Computed values

| compound | method | shortest bond from adsorbate Ir to surface Al [Å] | shortest bond from adsorbate Ir to surface Ir [Å] | shortest bond from adsorbate C to surface Ir [Å] | shortest bond from adsorbate N to surface Al [Å] | shortest bond from adsorbate N to surface Ir [Å] | longest C-N bond length within the adsorbate [Å] |
|---|---|---|---|---|---|---|---|
| Ir(CH3NC(CH3)NCH2) adspecies on (110)-oriented IrAl ending in a mixed Al/Ir layer | rev-vdW-DF2 | 2.35 | 2.45 | 2.13 | 2.00 | 2.39 | 1.49 |